With HSE06 ΔSCF on r2SCAN+rVV10 geometries, we obtain for an N atom (bonded to 2 C and Sn; one of 3 alike) of intact adsorbed Sn(NMe2)4 on amorphous Si3N4 slab terminated by NH2 (4.3 nm⁻²) and NH (4.3 nm⁻²) (adsorbate coverage of 0.86 per nm²) (remark: its lab check passed, but had no case like this; one small patch, and a learned potential made the glass; the surface is metastable, as it has a lower form; partly dissociated, with a bond stretched by over 18%; a bond of the surface opens) a N 1s core-level binding energy (CLBE, from the surface's pre-adsorption vacuum level, aligned to one measured peak) of 402.52 eV and a nitrogen 1s core-electron binding energy shift (ΔCEBE) from the same level in the substrate of 1.45 eV.